formula  space group  system  method  remark  result
Nb₂HfSnS₈  P2/m  neutral missing S atom (v_S) (next to 1 Nb and 2 Sn), 24-atom host supercell  r2SCAN+D3(BJ)  -  electronic density of states near the Fermi level (within about 0.4 eV) 0.371 states/eV per atom
Al₃Ni₁₃  Amm2  Pb on the Al site (Pb_Al) (next to 2 Al and 10 Ni), 1 out of 6  DFT-r2SCAN  -  electronic density of states near the Fermi level (within about 0.4 eV) 1.044 states/eV per atom; spin polarization P close to the Fermi level -55.09 %; total spin moment per cell 11.85 μ_B; highest spin magnetic moment among all atomic sites 0.606 μ_B
Ta2Ru3  I4/mmm  neutral Ru vacancy (next to 6 Ru and 8 Ta), 25-atom cell  DFT-r2SCAN  -  electronic density of states near the Fermi level (within about 0.4 eV) 0.572 states/eV per atom
TiAu2  I4/mmm  -  N12  -  electronic density of states near the Fermi level (within about 0.4 eV) 0.832 states/eV per atom; highest spin magnetic moment among all atomic sites 0.000 μ_B
B20 AlPd  -  Hf on the Pd site (Hf_Pd), 1 out of 16  DFT (LDA)  -  electronic density of states near the Fermi level (within about 0.4 eV) 0.261 states/eV per atom
In₃La₅  I4/mcm  -  BLYP  -  electronic density of states near the Fermi level (within about 0.4 eV) 1.272 states/eV per atom
Sc3TaNb2C6  C2/m  -  r2SCAN+SOC  -  electronic density of states near the Fermi level (within about 0.4 eV) 0.144 states/eV per atom
Sr₃SbO₆  R3̄  K on the Sr site (K_Sr) (site 1 of 2), 1 out of 12  DFT-r2SCAN  doubtful: the average over energy may be far from the value at the Fermi level itself, and can even change the other way  electronic density of states near the Fermi level (within about 0.4 eV) 0.849 states/eV per atom
Ta₃ZrC₄  I4/mmm  neutral missing C atom (v_C) (next to 5 Ta and 1 Zr), 40-atom host supercell  HISS  -  electronic density of states near the Fermi level (within about 0.4 eV) 0.242 states/eV per atom
1T-PtSe₂  P3̄m1  Lu on the Pt site (Lu_Pt), 1 out of 9  DFT-r2SCAN  -  electronic density of states near the Fermi level (within about 0.4 eV) 0.215 states/eV per atom
D024 Pt₃Ti  -  Lu on the Ti site (Lu_Ti) (site 2 of 2), 1 out of 8  MS-B86bl  -  electronic density of states near the Fermi level (within about 0.4 eV) 0.448 states/eV per atom
RhPdBaGe₂  I4̄m2  neutral H interstitial (Hᵢ), 25-atom host supercell  r2SCAN+SOC  -  electronic density of states near the Fermi level (within about 0.4 eV) 0.542 states/eV per atom
Ge2Si2C  Imm2  Al substituting for Si (site 1 of 4), 1 in 20  r2SCAN+SOC  -  electronic density of states near the Fermi level (within about 0.4 eV) 0.099 states/eV per atom
Al₉Mg₅  R3̄m  neutral Mg interstitial (Mgᵢ), 56-atom host supercell  DFT-HSE06  -  electronic density of states near the Fermi level (within about 0.4 eV) 0.343 states/eV per atom
V9Te8  P1  Mo substituting for V (site 1 of 9), 1 in 18  r2SCAN+D3(BJ)-ATM  -  electronic density of states near the Fermi level (within about 0.4 eV) 0.602 states/eV per atom
RhMoNb₁₄  P4/mmm  Ta on the Nb site (Ta_Nb) (site 1 of 5), 1 out of 28  DFT-PBEsol  -  electronic density of states near the Fermi level (within about 0.4 eV) 1.016 states/eV per atom
InNaGe  F4̄3m  neutral Ge interstitial (Geᵢ), 24-atom host supercell  MS-PBEl  -  electronic density of states near the Fermi level (within about 0.4 eV) 0.213 states/eV per atom
WTaS₃Se  P1  Bi on the Ta site (Bi_Ta) (next to 6 S), 1 out of 4  DFT-r2SCAN  -  electronic density of states near the Fermi level (within about 0.4 eV) 0.356 states/eV per atom
Cu₂Co₃Ru  Amm2  neutral missing Co atom (v_Co) (next to 4 Co, 4 Cu and 4 Ru), 36-atom host supercell  GAM  -  electronic density of states near the Fermi level (within about 0.4 eV) 0.985 states/eV per atom; spin polarization P close to the Fermi level -42.20 %; total spin moment per cell 33.24 μ_B; highest spin magnetic moment among all atomic sites 1.866 μ_B
Sn₇ZrPt₈  C2/m  near configuration  DFT-r2SCAN  -  electronic density of states near the Fermi level (within about 0.4 eV) 0.349 states/eV per atom
Ag₈Cr  I4/mmm  neutral missing Ag atom (v_Ag) (next to 10 Ag and 2 Cr), 27-atom host supercell  DFT (LDA)  -  electronic density of states near the Fermi level (within about 0.4 eV) 0.327 states/eV per atom; total spin moment per cell 13.53 μ_B; highest spin magnetic moment among all atomic sites 4.181 μ_B
LaBaTe₂  P6₃/mmc  neutral La interstitial (Laᵢ), 32-atom host supercell  DFT-r2SCAN  -  electronic density of states near the Fermi level (within about 0.4 eV) 0.585 states/eV per atom
Ag3Al5  P-4m2  Pd substituting for Ag (next to 4 Ag and 8 Al), 1 in 12  r2SCAN+SOC  -  electronic density of states near the Fermi level (within about 0.4 eV) 0.348 states/eV per atom
AlCu₄Zr  F4̄3m  Si on the Al site (Si_Al), 1 out of 4  DFT-HSE06  -  electronic density of states near the Fermi level (within about 0.4 eV) 0.493 states/eV per atom